r²SCAN+U shifted to the HSE06 gap gives TlCoF₄ (thallium cobalt fluoride) (C2/c) a long-wavelength index of refraction of 1.87, an optical permittivity ε_opt of 3.49, a n(589 nm) of 1.97, a birefringence in the long-wavelength limit of 0.100, a 589 nm birefringence of 0.149 and a reciprocal dispersive power of 7.4. r²SCAN shifted to the HSE06 gap gives MoFe₂P₁₂ (molybdenum iron phosphide) (Pbcn) a long-wavelength index of refraction of 4.12, an optical permittivity ε_opt of 16.9, a n(589 nm) of 4.73, a birefringence in the long-wavelength limit of 0.041, a 589 nm birefringence of 0.221 and a direct absorption onset at α = 1 μm⁻¹ of 1.20 eV. r²SCAN+rVV10 shifted to the HSE06 gap gives K3As2Br6Cl3 (P-3m1) a long-wavelength index of refraction of 2.16, an optical permittivity ε_opt of 4.67, a n(589 nm) of 2.35, a birefringence in the long-wavelength limit of 0.032, a 589 nm birefringence of 0.028 and a direct absorption onset at α = 1 μm⁻¹ of 2.67 eV. r²SCAN+rVV10 shifted to the HSE06 gap predicts that C₃H₄Cl₂N₄O₄ (Cc) has a long-wavelength index of refraction of 1.75, an optical permittivity ε_opt of 3.08, a n(589 nm) of 1.80, a birefringence in the long-wavelength limit of 0.132, a 589 nm birefringence of 0.144 and a reciprocal dispersive power of 22. r²SCAN shifted to the HSE06 gap gives Tl3F4 (R-3m) a long-wavelength index of refraction of 1.80, an optical permittivity ε_opt of 3.23, a n(589 nm) of 1.85, a birefringence in the long-wavelength limit of 0.015, a 589 nm birefringence of 0.016 and a reciprocal dispersive power of 19. r²SCAN shifted to the HSE06 gap gives SrCu₂Te₂O₆Cl₂ (P2₁) a long-wavelength index of refraction of 1.94, an optical permittivity ε_opt of 3.77, a n(589 nm) of 1.99, a birefringence in the long-wavelength limit of 0.028, a 589 nm birefringence of 0.035 and a reciprocal dispersive power of 23. r²SCAN shifted to the HSE06 gap gives PbHgTc₂O₈ (lead mercury technetium oxide) (R-3m) a long-wavelength index of refraction of 2.25, an optical permittivity ε_opt of 5.05, a n(589 nm) of 2.44, a birefringence in the long-wavelength limit of 0.110, a 589 nm birefringence of 0.587 and a direct absorption onset at α = 1 μm⁻¹ of 1.36 eV. r²SCAN+U shifted to the HSE06 gap gives tetragonal CrRbF₃ perovskite (I4/mcm) a long-wavelength index of refraction of 1.55, an optical permittivity ε_opt of 2.40, a n(589 nm) of 1.57, a birefringence in the long-wavelength limit of 0.069, a 589 nm birefringence of 0.091 and a reciprocal dispersive power of 28. r²SCAN+U shifted to the HSE06 gap predicts that CaV₂O₁₀P₂ (Fdd2) has a long-wavelength index of refraction of 1.90, an optical permittivity ε_opt of 3.61, a n(589 nm) of 1.94, a birefringence in the long-wavelength limit of 0.172, a 589 nm birefringence of 0.192 and a reciprocal dispersive power of 29. r²SCAN+rVV10 shifted to the HSE06 gap gives EuY₂Se₄ (europium yttrium selenide) (Pnma) a long-wavelength index of refraction of 2.50, an optical permittivity ε_opt of 6.26, a n(589 nm) of 2.59, a birefringence in the long-wavelength limit of 0.122, a 589 nm birefringence of 0.202 and a direct absorption onset at α = 1 μm⁻¹ of 1.74 eV. r²SCAN+rVV10 shifted to the HSE06 gap predicts that SbOBr (antimonyl bromide) (C2/m) has a long-wavelength index of refraction of 2.33, an optical permittivity ε_opt of 5.45, a n(589 nm) of 2.50, a birefringence in the long-wavelength limit of 0.527, a 589 nm birefringence of 0.725 and a direct absorption onset at α = 1 μm⁻¹ of 2.87 eV. r²SCAN shifted to the HSE06 gap predicts that InAsF₆ (R-3) has a long-wavelength index of refraction of 1.62, an optical permittivity ε_opt of 2.63, a n(589 nm) of 1.65, a birefringence in the long-wavelength limit of 0.005, a 589 nm birefringence of 0.004 and a reciprocal dispersive power of 28. r²SCAN+U shifted to the HSE06 gap gives CrP₂O₆ (C2/c) a long-wavelength index of refraction of 1.64, an optical permittivity ε_opt of 2.69, a n(589 nm) of 1.66, a birefringence in the long-wavelength limit of 0.051, a 589 nm birefringence of 0.057 and a reciprocal dispersive power of 53. r²SCAN shifted to the HSE06 gap gives NaSrYH₆ (sodium strontium yttrium hydride) (P3) a long-wavelength index of refraction of 1.93, an optical permittivity ε_opt of 3.73, a n(589 nm) of 2.00, a birefringence in the long-wavelength limit of 0.020, a 589 nm birefringence of 0.018 and a reciprocal dispersive power of 20. r²SCAN shifted to the HSE06 gap gives HgCrNpO₆ (mercury chromium neptunium oxide) (C2/c) a long-wavelength index of refraction of 2.35, an optical permittivity ε_opt of 5.50, a n(589 nm) of 2.69, a birefringence in the long-wavelength limit of 0.405, a 589 nm birefringence of 0.592 and a direct absorption onset at α = 1 μm⁻¹ of 2.10 eV. r²SCAN shifted to the HSE06 gap predicts that Nd₃Si₂O₈Cl (Pnma) has a long-wavelength index of refraction of 1.81, an optical permittivity ε_opt of 3.27, a n(589 nm) of 1.83, a birefringence in the long-wavelength limit of 0.012, a 589 nm birefringence of 0.012 and a reciprocal dispersive power of 54. r²SCAN+rVV10 shifted to the HSE06 gap gives SnMg₂SiAs₄ (I-4) a long-wavelength index of refraction of 3.02, an optical permittivity ε_opt of 9.13, a n(589 nm) of 3.62, a birefringence in the long-wavelength limit of 0.046, a 589 nm birefringence of 0.113 and a direct absorption onset at α = 1 μm⁻¹ of 1.99 eV. r²SCAN+rVV10 shifted to the HSE06 gap gives Cs2SbI5 (I4mm) a long-wavelength index of refraction of 2.12, an optical permittivity ε_opt of 4.50, a n(589 nm) of 2.30, a birefringence in the long-wavelength limit of 0.239, a 589 nm birefringence of 0.357 and a reciprocal dispersive power of 6.2. r²SCAN shifted to the HSE06 gap predicts that Li₅SbS₄Cl₂ (Amm2) has a long-wavelength index of refraction of 2.04, an optical permittivity ε_opt of 4.15, a n(589 nm) of 2.12, a birefringence in the long-wavelength limit of 0.043, a 589 nm birefringence of 0.057 and a reciprocal dispersive power of 16. r²SCAN+rVV10 shifted to the HSE06 gap gives C18H6Br2N2O2 (P21/c) a long-wavelength index of refraction of 2.09, an optical permittivity ε_opt of 4.37, a n(589 nm) of 2.27, a birefringence in the long-wavelength limit of 0.470, a 589 nm birefringence of 0.611 and a direct absorption onset at α = 1 μm⁻¹ of 1.93 eV. r²SCAN shifted to the HSE06 gap predicts that Sr₃Rh₂O₉ (strontium rhodium oxide) (R-3c) has a long-wavelength index of refraction of 2.71, an optical permittivity ε_opt of 7.36, a n(589 nm) of 3.93, a birefringence in the long-wavelength limit of 0.013, a 589 nm birefringence of 0.236 and a direct absorption onset at α = 1 μm⁻¹ of 2.10 eV. r²SCAN+rVV10 shifted to the HSE06 gap predicts that C₁₆H₁₄O₂ (P2₁2₁2) has a long-wavelength index of refraction of 1.78, an optical permittivity ε_opt of 3.17, a n(589 nm) of 1.83, a birefringence in the long-wavelength limit of 0.301, a 589 nm birefringence of 0.349 and a reciprocal dispersive power of 21. r²SCAN shifted to the HSE06 gap gives Ag2HgOCl2 (Cmc21) a long-wavelength index of refraction of 2.04, an optical permittivity ε_opt of 4.17, a n(589 nm) of 2.15, a birefringence in the long-wavelength limit of 0.147, a 589 nm birefringence of 0.173 and a direct absorption onset at α = 1 μm⁻¹ of 2.51 eV. r²SCAN+U shifted to the HSE06 gap gives CaMnF6 (C2/m) a long-wavelength index of refraction of 1.51, an optical permittivity ε_opt of 2.28, a n(589 nm) of 1.53, a birefringence in the long-wavelength limit of 0.002, a 589 nm birefringence of 0.003 and a reciprocal dispersive power of 40. r²SCAN shifted to the HSE06 gap predicts that AgRuO₃ (silver ruthenium oxide) (R-3c) has a long-wavelength index of refraction of 3.18, an optical permittivity ε_opt of 10.1, a n(589 nm) of 3.91, a birefringence in the long-wavelength limit of 0.305, a 589 nm birefringence of 0.064 and a direct absorption onset at α = 1 μm⁻¹ of 1.68 eV. r²SCAN shifted to the HSE06 gap gives NaV₃O₁₄S₂ (R32) a long-wavelength index of refraction of 2.04, an optical permittivity ε_opt of 4.16, a n(589 nm) of 2.12, a birefringence in the long-wavelength limit of 0.232, a 589 nm birefringence of 0.269 and a reciprocal dispersive power of 17. r²SCAN shifted to the HSE06 gap gives Li₂DyYS₄ (lithium dysprosium yttrium sulfide) (P2/m) a long-wavelength index of refraction of 2.32, an optical permittivity ε_opt of 5.38, a n(589 nm) of 2.44, a birefringence in the long-wavelength limit of 0.091, a 589 nm birefringence of 0.112 and a reciprocal dispersive power of 15. r²SCAN shifted to the HSE06 gap gives KBaPaO₄ (potassium barium protactinium oxide) (I4mm) a long-wavelength index of refraction of 1.84, an optical permittivity ε_opt of 3.38, a n(589 nm) of 1.87, a birefringence in the long-wavelength limit of 0.069, a 589 nm birefringence of 0.071 and a reciprocal dispersive power of 42. r²SCAN shifted to the HSE06 gap gives Ba₂In₂O₅ (barium indium oxide) (C2/m) a long-wavelength index of refraction of 1.96, an optical permittivity ε_opt of 3.83, a n(589 nm) of 2.01, a birefringence in the long-wavelength limit of 0.081, a 589 nm birefringence of 0.090 and a reciprocal dispersive power of 22. r²SCAN shifted to the HSE06 gap gives LiLa₂PuS₅ (lithium lanthanum plutonium sulfide) (Cmc2₁) a long-wavelength index of refraction of 2.53, an optical permittivity ε_opt of 6.38, a n(589 nm) of 2.74, a birefringence in the long-wavelength limit of 0.034, a 589 nm birefringence of 0.287 and a direct absorption onset at α = 1 μm⁻¹ of 1.83 eV. r²SCAN+rVV10 shifted to the HSE06 gap predicts that Li₂HgI₄ (lithium mercury iodide) (I-42m) has a long-wavelength index of refraction of 2.05, an optical permittivity ε_opt of 4.22, a n(589 nm) of 2.18, a birefringence in the long-wavelength limit of 0.033, a 589 nm birefringence of 0.044 and a reciprocal dispersive power of 10. r²SCAN shifted to the HSE06 gap gives SrSi₇N₁₀ (Pc) a long-wavelength index of refraction of 1.95, an optical permittivity ε_opt of 3.78, a n(589 nm) of 1.98, a birefringence in the long-wavelength limit of 0.015, a 589 nm birefringence of 0.016 and a reciprocal dispersive power of 45.